Computed values

CrLaS3 (100) (Pnma, No. 62), top layer S, then La by r2SCAN => surface energy 0.84 J/m²
Ba2Bi (101) (I4/mmm, No. 139), top layer a half-occupied layer of Ba, then Ba and Bi by r²SCAN+rVV10 => surface energy 0.52 J/m²
Ga2SeSi (I-42d, No. 122), Se_i center by r²SCAN with HSE06 band edges (remark: further charges may be stable) => zero-phonon energy for hole capture at a centre of charge -2 1.38 eV, lattice reorganization energy λ (h⁺ capture, initial q = -2) 0.67 eV, PL band maximum ħω_max for radiative capture of a VBM hole in charge state -2 0.71 eV, full width at half maximum of the emission band at 300 K for hole capture at charge -2 0.44 eV
LaP6Si2 (110) (Cmc21, No. 36), top layer P, then 2 P, from the bulk band edges by HSE06 => VBM depth below vacuum 5.25 eV